First-principles data

We ran r2SCAN+U on Fe3Ge2O8 (space group P21/c) and found that its m*_DOS (electrons) is 7.7 m₀, its effective density of states for electrons at T = 300 K is 5.3e+20 cm^-3, its separation between the lowest conduction band and the next one of the same spin is 0.00 eV, its exchange splitting between the conduction band minima of the two spin channels is 0.09 eV, its hole eff. mass is 44 m₀ and its hole DOS mass m_dh is 15 m₀.

We ran r2SCAN meta-GGA on Rb4ThMo4O16 (space group C2/c) and found that its m*_DOS (electrons) is 12 m₀, its effective density of states for electrons at T = 300 K is 1.1e+21 cm^-3, its energy difference between the first and second conduction bands is 0.00 eV, its hole eff. mass is 19 m₀, its hole DOS mass m_dh is 9.0 m₀ and its effective density of states at the valence band edge at 300 K is 6.8e+20 cm^-3.